First-principles data

BCuHg2Se4 (#82) | r²SCAN | computed gap between filled and empty levels 0.035 eV
AgCu4Ni4Sn3 (#8), Bi atom occupying a Sn lattice site (next to 2 Ag, 6 Cu and 4 Ni), on 1 of 9 sublattice sites | r2SCAN+SOC (remark: doubtful: it includes the strain energy of another functional's geometry) | substitution energy 1.27 eV
Ba2F6Mg (#139) | WC (remark: doubtful) | hole mass (harmonic mean over directions) 2.474 m_e
AsCdCs2H (#11) | HSE06 | shortest distance between two atoms 1.894 Å
Al4GaPSb4 (100) surface (#44), t_film = 6.4 Å | HSE06 | ionization energy 5.45 eV
HfZrCr4 (F-43m), Sc substituting for Hf, 1 in 4 | r²SCAN | substitution energy 0.74 eV
ilmenite-type zinc metatitanate, Ni atom occupying a Zn lattice site, x_Ni = 12.5% | PBEsol | net spin moment of the cell 2 μB | largest spin moment on one atom 1.520 μB
Pd2PrSi2 (100) surface (#139), t_film = 4.1 Å | GAM (remark: not the ground state) | work function 3.89 eV
Ta2Ge (I4/mcm), neutral Ge vacancy, 24-atom cell | HSE06 | density of states within about 0.4 eV of the Fermi level 0.484 states/eV per atom
HfFeCoGa (F-43m) | mBEEF | density of states within about 0.4 eV of the Fermi level 0.205 states/eV per atom
Rb2AgCoCl6 (Fm-3m), S substituting for Cl, 1 in 24 | r²SCAN (remark: doubtful: the cells may be in different spin or electronic states, so their differences needn't come from the stated change) | lattice constant a 9.992 Å | change in volume per atom 2.849 %
Ca5SrZn4 (#123) | HSE06 (remark: doubtful: it includes the strain energy of another functional's geometry) | energy of formation -0.13 eV/atom
Ti6IrPd (Pm-3) | HSE06 | density of states within about 0.4 eV of the Fermi level 0.956 states/eV per atom
Al4AsP2Sb (#38), neutral Al on the Sb site, 32 atoms/cell | PBEsol | computed gap between filled and empty levels 0.000 eV
CrIrNi (P21/m), (010) surface, 8.3 Å film | r²SCAN | mean distance to the nearest neighbour 2.463 Å | distance between the film's outermost nuclei 6.212 Å | shortest distance between two atoms 2.423 Å
F6Ni2Sr (11-20) surface (#162), t_film = 7.8 Å | HSE06 | net moment 0.44 μB/atom
CaLa5 (110) surface (#123), t_film = 7.7 Å | r²SCAN | surface energy 0.68 J/m2
Rh2Ru (#139), neutral Ru vacancy, 27 atoms/cell | r²SCAN | mean outward shift of the defect site's first shell of neighbours -0.015 Å | largest shift of a host atom 0.045 Å
padmaite (BiPdSe), neutral Pd on the Se site, 24-atom cell, μi = μi(pure element) | r²SCAN | defect formation energy 1.40 eV
H6K2NiPd (#164) | LDA | density of states within about 0.4 eV of the Fermi level 0.102 states/eV per atom
BiInS2 (#8) | r2SCAN+rVV10 | shear modulus (Hill average) 14.30 GPa | Young's modulus (Hill average) 37.10 GPa | Poisson's ratio (Hill average) 0.297
Fe2MnNi (#99), Cu atom occupying a Ni lattice site, on 1 of 9 sublattice sites | SevenNet-l3i5 (machine-learned potential) | substitution energy 0.17 eV
CdHfF6, (001) film, about 8 Å thick, with Br for the outermost F | r²SCAN | electron affinity 4.34 eV
CoMo2Ni2Si4 (#44) | PBEsol | density of states within about 0.4 eV of the Fermi level 0.529 states/eV per atom | shear modulus (Hill average) 68.75 GPa | Young's modulus (Hill average) 184.2 GPa | highest zone-centre vibration of the computed cell 388.6 cm⁻¹ | Poisson's ratio (Hill average) 0.340 | longitudinal speed of sound in a polycrystal 6.617 km/s
MoV3 (001) surface (#63), t_film = 4.3 Å | r²SCAN | surface energy 2.80 J/m2
CdCoO2 (P4/mmm) | HSE06 | largest spin moment on one atom 2.751 μB
CsKO4Pt2 (010) surface (#38), t_film = 12.7 Å | HSE06 | work function 3.89 eV
Li2Sn2Se3 (P-1), Pb substituting for Sn, 1 in 10 | r2SCAN+rVV10+SOC (remark: doubtful: the cells may differ in a second way, such as a distortion that only some of them made, so their differences needn't come from the stated change) | substitution energy -0.22 eV
Mg3Nb6O11 (P-3m1), Ta substituting for Nb, 1 in 12 | GW (G0W0@HSE06) | computed widest gap near the Fermi level 1.444 eV | computed gap between filled and empty levels 1.444 eV
Cu4NbRh (#216), neutral Nb on the Rh site, 24-atom cell, μi = μi(pure element) | PET-OMAD-S (machine-learned potential) | defect formation energy 1.54 eV
Nb2PdS6 (#12), 2D sheet, thickness 1 layer | r²SCAN (remark: doubtful: it includes the strain energy of another functional's geometry) | energy of formation -0.92 eV/atom
hafnium disulphide (#141), As atom occupying a S lattice site, on 1 of 16 sublattice sites | PBEsol (remark: doubtful) | net spin moment of the cell 0.311 μB | largest spin moment on one atom 0.090 μB